{"formula": "γ-titanium monoaluminide", "sg": "P4/mmm", "case": "under +3% shear between [110] and [001]", "xc": "PET-OMAD-S (machine-learned potential)", "strain energy per atom [meV atom⁻¹]": 4.852, "shearing stress (τ) [GPa]": 3.279}
{"formula": "monoclinic C7H5As", "sg": "Pc", "xc": "rVV10", "harmonic mean of the directional hole effective masses [mₑ]": 1.534}
{"formula": "AlOBr", "sg": "Pmmn", "xc": "rev-vdW-DF2", "remark": "doubtful", "harmonic mean of the directional hole effective masses [mₑ]": 1.080}
{"formula": "rhombohedral BaO6SrZr2", "sg": "R3m", "xc": "r2SCAN meta-GGA", "calculated energy band gap [eV]": 3.8}
{"formula": "monoclinic C10H10F4N2Zn", "sg": "P2_1/c", "xc": "r2SCAN+D3(BJ)", "harmonic mean of the directional hole effective masses [mₑ]": 3.470}
{"formula": "orthorhombic SeO2 (selenium(IV) oxide)", "sg": "P2_12_12_1", "case": "under +3.6% shear between [100] and [001]", "xc": "HSE06+D3", "calculated direct band gap [eV]": 4.801, "harmonic mean of the directional hole effective masses [mₑ]": 5.868, "strain energy per atom [meV atom⁻¹]": 0.969, "shearing stress (τ) [GPa]": 0.532}
{"formula": "rhombohedral AlO6Sc2V", "sg": "R3", "xc": "SevenNet-l3i5 (machine-learned potential)", "remark": "without LO-TO splitting", "highest-frequency Γ mode without LO–TO splitting [cm-1]": 620}
{"formula": "tetragonal Ga3LaPt", "sg": "I4mm", "xc": "PET-OMat-S (machine-learned potential)", "lowest ω_opt(Γ) (< 0 if imaginary) [cm-1]": 58.87}